Calculated properties

Task: estimate the PBEsol on HSE06 geometries result for a Nb–Si defect pair (Nb_{Hf}–Si_{Hf}) in m-hafnium oxide (charge -1, spin 1, about C1 symmetry, nucleus: Hf with 7 O at 2.05 to 2.27 Å, 3.46 Å from the atom with the most spin) (remark: hardly checked against measurements for such a metal; the isotropic part lacks core polarization).
Answer: ¹⁷⁷Hf Fermi contact hyperfine interaction 5.81 MHz and ¹⁷⁷Hf anisotropic hyperfine parameter b (A∥ = a + 2b) -0.14 MHz

Q: What does DD-PBE0 on HSE06 geometries give for a La–Ti defect pair (La_{Hf}–Ti_{Hf}) in HZO (HfZrO4) [No. 7] (polar orthorhombic phase, Hf and Zr in alternate (001) planes, charge 0, spin 1/2, about C1 symmetry, nucleus: Hf with 7 O at 2.09 to 2.19 Å, 2.13 Å from the atom with the most spin) (remark: hardly checked against measurements for such a metal; a lower, rearranged state exists; the isotropic part lacks core polarization)?
A: The ¹⁷⁷Hf Fermi contact hyperfine interaction is -16.6 MHz and the ¹⁷⁷Hf anisotropic hyperfine parameter b (A∥ = a + 2b) is -0.48 MHz.

Q: What does r²SCAN on HSE06 geometries give for a La dopant on a Hf site in hafnium silicate (HfSiO4) [No. 141] (charge +1, spin 1, about C1 symmetry, nucleus: Hf with 8 O at 2.04 to 2.29 Å, 2.08 Å from the atom with the most spin, mean of 2 alike) (remark: the defect's images may have set the spin's place; the isotropic part lacks core polarization)?
A: The ¹⁷⁷Hf Fermi contact hyperfine interaction is -7.95 MHz and the ¹⁷⁷Hf anisotropic hyperfine parameter b (A∥ = a + 2b) is -0.27 MHz.